Crystal	System	Functional	Remark	Result
bare (110) face of molybdenum	reaction [C5H7O2]* + MoO2Br2 → Br* + [C5H7O2]MoO2Br* at a full inhibitor layer of acetylacetone (enol) (bound by Hacac → C5H7O2* + ½ H2; 3.3 per nm²), in-plane cell area 1.54 nm²	r2SCAN+rVV10	not checked against measurements; from a constrained structure, not a true saddle; the true top may be higher	ETS relative to the separated reactants 0.45 eV
bare (0001) face of ruthenium	reaction [C4H9Si]H* + Hf(NMe2)4 → [C4H9Si]Hf(NMe2)3* + HNMe2 (Hf(NMe2)4 = tetrakis(dimethylamido)hafnium) at a full inhibitor layer of butylsilane (bound by SiH3(nBu) → SiC4H10* + H2; 6.3 per nm²), in-plane cell area 1.57 nm²	r2SCAN+rVV10	not checked against measurements; from a constrained structure, not a true saddle; the reference layer relaxed to a lower form	ETS relative to the separated reactants 10.69 eV; ETS − EIS, with the adsorbed state as initial state (IS) 11.36 eV
bare TiN(100) surface	reaction [C4H9S]* + CCTBA → [C4H9S]Co2(CO)5(C6H10)* + CO (CCTBA = dicobalt hexacarbonyl tert-butylacetylene) at a full inhibitor layer of butanethiol (bound by BuSH → C4H9S* + ½ H2; 5.6 per nm²), less one molecule per cell,, in-plane cell area 1.78 nm²	optB88-vdW//r2SCAN+rVV10	not checked against measurements; a structure isn't fully relaxed; from a constrained structure, not a true saddle; the reference layer relaxed to a lower form	ETS relative to the separated reactants 3.71 eV
a-SiO2 slab with 4.1 surface OH per nm²	reaction O-[C3H9Si]* + Ru(EtCp)(NC4H4) → O-Ru(NC4H4)* + [C3H9Si]EtCp (Ru(EtCp)(NC4H4) = (ethylcyclopentadienyl)(pyrrolyl)ruthenium) at a full inhibitor layer of (dimethylamino)trimethylsilane (bound by SiMe3(NMe2) + H* → SiC3H9* + C2H7N; 2.8 per nm²), in-plane cell area 1.45 nm²	ωB97M-V//r2SCAN+rVV10	not checked against measurements; from a constrained structure, not a true saddle; one patch of a glass that a learned potential made; the slab has a lower form	ETS relative to the separated reactants 3.95 eV; ETS − EIS, with the adsorbed state as initial state (IS) 4.70 eV
hydroxylated wurtzite ZnO(0001), with 5.6 bridging OH per nm²	reaction [C4H9S]* + HfCl4 → Cl* + [C4H9S]HfCl3* at a full inhibitor layer of butanethiol (bound by BuSH + OH* → C4H9S* + H2O; 5.5 per nm²), 1.44 nm² cell	r2SCAN+rVV10	not checked against measurements; the polar slab has an unscreened field; the top may be a constrained point on the way into the layer; the top of the way in, as none of the reaction's own was located	ETS relative to the separated reactants 1.77 eV
wurtzite CoO(0001) with 5.7 bridging OH per nm² (a model of native cobalt oxide)	reaction [C4H10O3P]* + Ru(tmm)(CO)3 → [C4H10O3P]Ru(tmm)(CO)2* + CO (Ru(tmm)(CO)3 = tricarbonyl(trimethylenemethane)ruthenium) at a full inhibitor layer of butylphosphonic acid (bound by BuPO3H2 → PC4H10O3* + H*; 2.8 per nm²), in-plane cell area 1.40 nm²	optB88-vdW//r2SCAN+rVV10	not checked against measurements; an unconfirmed saddle; this method nearly closes the oxide's gap	ETS relative to the separated reactants 0.88 eV; ETS − EIS, with the adsorbed state as initial state (IS) 1.74 eV
bare Cu(111)	reaction SiH2(NEt2)2 → C8H21N2Si* + H* (by C-H scission; SiH2(NEt2)2 = bis(diethylamino)silane) at a full inhibitor layer of butanethiol (bound by BuSH → C4H9S* + ½ H2; 6.1 per nm²), less one molecule per cell,, 1.48 nm² cell	r2SCAN+rVV10	not checked against measurements; an unconfirmed saddle	ETS relative to the separated reactants 1.61 eV; ETS − EIS, with the adsorbed state as initial state (IS) 2.29 eV; ΔETS, inhibited minus uninhibited surface, each at its best site 2.37 eV
a-Al2O3 slab with 7.2 surface OH per nm²	reaction O-H* + MoCl5 → O-MoCl4* + HCl at a full inhibitor layer of FC6H4NH2 (bound by FC6H4NH2 + OH* → C6H5NF* + H2O; 3.6 per nm²), less one molecule per cell,, in-plane cell area 1.11 nm²	r2SCAN+rVV10	not checked against measurements; one patch of a glass that a learned potential made; the slab has a lower form	ETS relative to the separated reactants -0.34 eV; ETS − EIS, with the adsorbed state as initial state (IS) 1.21 eV; ΔETS, inhibited minus uninhibited surface, each at its best site 0.97 eV
amorphous MoO3 with an OH density of 4.1 nm⁻², as a model of native Mo oxide	reaction Ru(EtCp)2 → C14H17Ru* + H* (by C-H scission, and then H2O leaves to the gas; Ru(EtCp)2 = bis(ethylcyclopentadienyl)ruthenium) at a full inhibitor layer of butanethiol (bound by BuSH + OH* → C4H9S* + H2O; 4.1 per nm²), less one molecule per cell,, in-plane cell area 1.46 nm²	HSE06-D3(BJ)//r2SCAN+rVV10	not checked against measurements; one patch of a glass that a learned potential made	ETS relative to the separated reactants 1.19 eV; ETS − EIS, with the adsorbed state as initial state (IS) 2.03 eV; ΔETS, inhibited minus uninhibited surface, each at its best site 1.20 eV
amorphous HfO2 with 6.7 OH per nm², carrying the product of O-H* + Ru(dmpd)2 → O-Ru(dmpd)* + Hdmpd	reaction Ru(dmpd)* + H2 → RuH* + Hdmpd, 1.19 nm² cell	ωB97M-V//r2SCAN+rVV10	not checked against measurements; one patch of a glass that a learned potential made; the precursor's own reaction is doubtful; the reference surface relaxed to a lower form	ETS relative to the separated reactants 0.01 eV; ΔE_rxn (separated reactants → adsorbed products) -0.17 eV
bare (110) face of tungsten	reaction Hf(OiPr)4 → Hf(OiPr)3* + OiPr* (Hf(OiPr)4 = tetraisopropoxohafnium) at a full inhibitor layer of aniline (bound by aniline → C6H6N* + ½ H2; 2.7 per nm²), less one molecule per cell,, in-plane cell area 1.48 nm²	r2SCAN+rVV10	not checked against measurements; a lower path may exist; an unconfirmed saddle	ETS relative to the separated reactants -1.35 eV; ETS − EIS, with the adsorbed state as initial state (IS) 0.13 eV; ΔETS, inhibited minus uninhibited surface, each at its best site 2.13 eV
bare NiAl(110)	reaction [C4H9S]* + Ru(EtCp)2 → EtCp* + [C4H9S]Ru(EtCp) (Ru(EtCp)2 = bis(ethylcyclopentadienyl)ruthenium) at a full inhibitor layer of butanethiol (bound by BuSH → C4H9S* + ½ H2; 6.5 per nm²), 0.92 nm² cell	rev-vdW-DF2//r2SCAN+rVV10	not checked against measurements; a surface atom is drawn up, over an unknown barrier; an inhibitor lifts off the surface, over an unknown barrier; from a constrained structure, not a true saddle	ETS relative to the separated reactants 4.04 eV
Si0.5Ge0.5(100)-(2×1), with one H on each dimer atom	reaction MoOCl4 → MoOCl3* + Cl* (opening one of the surface's Si-Ge bonds), 1.22 nm² cell	optB88-vdW//r2SCAN+rVV10	r2SCAN+rVV10 missed its lab check on barriers; a lower path may exist; a spin crossing wasn't calculated; a structure isn't fully relaxed; its electronic state is in doubt; one random arrangement of the alloy; other bonds change too	ETS relative to the separated reactants -0.16 eV
AlN(0001), with NH2 on three in four of the top Al atoms and NH3 on the rest, carrying the product of N-H* + Ru(cymene)(chd) → N-Ru(cymene)(chd·H)*	reaction Ru(cymene)(chd·H)* + H2 → Ru(chd·H)(H2)* + cymene (with the co-reactant's H-H bond parted), in-plane cell area 1.00 nm²	optB88-vdW//r2SCAN+rVV10	not checked against measurements; a lower path may exist; crowded by its periodic images; the ligand could probably leave far faster unaided; the polar slab has an unscreened field; the precursor's own reaction is doubtful; the reference surface relaxed to a lower form	ETS relative to the separated reactants 0.01 eV
a-InGaZnO4 slab with 6.9 surface OH per nm²	reaction O-H* + Ru(tmm)(CO)3 → O-Ru(CO)3(tmm·H)* (Ru(tmm)(CO)3 = tricarbonyl(trimethylenemethane)ruthenium) at a full inhibitor layer of aniline (bound by aniline + OH* → C6H6N* + H2O; 4.3 per nm²), less one molecule per cell,, in-plane cell area 1.16 nm²	rev-vdW-DF2//r2SCAN+rVV10	not checked against measurements; one patch of a glass that a learned potential made; the slab has a lower form	ETS relative to the separated reactants 1.49 eV; ETS − EIS, with the adsorbed state as initial state (IS) 2.06 eV; ΔETS, inhibited minus uninhibited surface, each at its best site 1.10 eV
amorphous Si3N4 with 4.3 NH2 and 4.3 NH per nm²	reaction N-H* + HfCp(NMe2)3 → N-Hf(C5H5)(NMe2)2* + HNMe2 (HfCp(NMe2)3 = (cyclopentadienyl)tris(dimethylamido)hafnium) at a full inhibitor layer of octylphosphonic acid (bound by OctPO3H2 + NH2* → PC8H18O3* + NH3; 4.3 per nm²), less one molecule per cell,, 1.16 nm² cell	ωB97M-V//r2SCAN+rVV10	not checked against measurements; from a constrained structure, not a true saddle; its edge-sharing tetrahedra may be unusually reactive; one patch of a glass that a learned potential made; the reference layer relaxed to a lower form; the slab has a lower form	ETS relative to the separated reactants 5.26 eV; ETS − EIS, with the adsorbed state as initial state (IS) 6.11 eV; ΔETS, inhibited minus uninhibited surface, each at its best site 5.80 eV
La2O3(0001) (hexagonal, hydroxylated, 10.0 OH/nm²)	reaction MoO2Cl2 → MoO2Cl* + Cl*, in-plane cell area 1.20 nm²	optB88-vdW//r2SCAN+rVV10	r2SCAN+rVV10 missed its lab check on barriers; a higher saddle may lie on the way; an unconfirmed saddle; other bonds change too; the slab has a lower form; the surface has many forms, and lower ones may exist	ETS relative to the separated reactants -2.83 eV
bare cubic-phase TaN(100) with a distortion	reaction [C4H9O3P]H* + HfCl4 → [C4H9O3P]HfCl3* + HCl at a full inhibitor layer of butylphosphonic acid (bound by BuPO3H2 → PC4H10O3* + ½ H2; 5.2 per nm²), less one molecule per cell,, in-plane cell area 1.54 nm²	optB88-vdW//r2SCAN+rVV10	not checked against measurements; from a constrained structure, not a true saddle; its electronic state is in doubt; the ideal slab's distortion is peculiar to this cell; the reference layer relaxed to a lower form	ETS relative to the separated reactants 1.26 eV; ETS − EIS, with the adsorbed state as initial state (IS) 2.01 eV
bare (0001) face of cobalt	reaction RuCp2 → Ru(C5H5)* + C5H5* (RuCp2 = bis(cyclopentadienyl)ruthenium), in-plane cell area 0.84 nm²	r2SCAN+rVV10	this method missed its lab check on barriers; a higher saddle may lie on the way; crowded by its periodic images	ETS relative to the separated reactants -0.60 eV